With transition-state theory on optB88-vdW//r2SCAN+rVV10, we obtain for tetrakis(dimethylamido)hafnium adsorbed on a full inhibitor layer of aniline (bound by aniline + OH* → C6H6N* + H2O; 4.5 per nm²) on a-Al₂O₃ (7.2 OH/nm²) (1.11 nm² cell) (remark: not checked against measurements; one patch of a glass that a learned potential made; the slab has a lower form; with estimated vibrations) a log10 of the molecular desorption rate constant in s⁻¹ at 150 °C of 9.2, a log10 of the molecular desorption rate constant in s⁻¹ at 250 °C of 11.1 and a log10 of the molecular desorption rate constant in s⁻¹ at 350 °C of 12.4.